DFT results

crystal; symmetry; theory; second-order elastic constant C44 [GPa]; ν_VRH; longitudinal sound speed in the polycrystalline material [km s⁻¹]; S-wave velocity of the polycrystalline material [km s⁻¹]; Debye temperature from elastic wave velocities [K]
RuSn2; Fm-3m; DFT-PBEsol; 27.29; 0.388; 4.188; 1.794; 218.8